Computed values

compound  space group  system  functional  remark  surface formation energy [J m⁻²]
stannite-type Cu2ZnSnSe4  -  (001) surface plane  r²SCAN+rVV10  -  0.47
Ba8Ta7O24  P-3m1, #164  (0001) surface plane  r²SCAN  -  0.69
HgZnS2  I-42d, #122  (110) surface plane  r²SCAN  -  0.38
Sc2InSe  P63/mmc, #194  (10-11) surface plane  r²SCAN+rVV10  -  1.03
Tb2AgZn  P4/mmm, #123  (110) surface plane  r²SCAN+rVV10  -  1.32
La2Sc2O5  Imma, #74  (010) surface plane  r²SCAN  -  1.11
WSe7F48  R-3, #148  (11-23) surface plane  r²SCAN+rVV10  -  0.13
LaGa2Al2  I4/mmm, #139  (110) surface plane  r²SCAN  -  0.87
HoIn15Sb16  Cm, #8  (041) surface plane  r²SCAN+rVV10  -  0.49
SrCa(CO3)2  Pmc21  (102) surface  r²SCAN  may be polar  0.69
SrTh3As4  Pmmm, #47  (102) surface plane  r²SCAN+rVV10  -  0.92
Ag8Hg4Ge3VO16  Cm, #8  (20-1) surface plane  r²SCAN  perhaps lowered by a distortion  0.45
Ta5Ge2As  I4/mcm  (101) surface  r²SCAN  -  1.83
Mo3MnB4  Pm, #6  (20-1) surface plane  r²SCAN  -  2.98
Hg4Te3S  P-4m2, #115  (110) surface plane  r²SCAN  -  0.10
TiTc2Sb  Fm-3m, #225  (210) surface plane  r²SCAN  -  2.24
Nb2Ni3Si  P63/mmc, #194  (0001) surface plane  r²SCAN  -  2.46
Cu3SbTe4  I-42m, #121  (102) surface plane  r²SCAN  -  0.28
CsKSnS3  C2/m, #12  (11-1) surface plane  r²SCAN  -  0.14
VBO4  I-4, #82  (100) surface plane  r²SCAN+rVV10  -  0.38
Ba4B11O20F  Cmc21, #36  (001) surface plane  r²SCAN  perhaps lowered by a distortion  1.08
GdMgPd  P-62m, #189  (11-21) surface plane  r²SCAN  -  1.04
NaScSe2  R-3m, #166  (10-14) surface plane  r²SCAN+rVV10  -  0.52
NiB4  R-3m, #166  (01-12) surface plane, non-spin-polarized  r²SCAN+rVV10  -  2.34
Ca2InTaO6  P21/c  (10-1) surface  r²SCAN  -  1.35
Ni7Si  Fm-3m, #225  (100) surface plane  r²SCAN  -  2.51
MgInF5  C2/c, #15  (110) surface plane  r²SCAN  perhaps lowered by a distortion  0.30
Cd3Te2Se  I-4m2  (001) surface  r²SCAN+rVV10  -  0.45
Ra3Sn2S7  P21/c, #14  (001) surface plane  r²SCAN+rVV10  -  0.57
AgPtSbS2  Cmc21, #36  (010) surface plane  r²SCAN  -  0.47
NiPdTe  P4/nmm, #129  (100) surface plane, non-spin-polarized  r²SCAN  -  0.42
Ba5Bi2O2  P4/mmm, #123  (101) surface plane  r²SCAN  -  0.48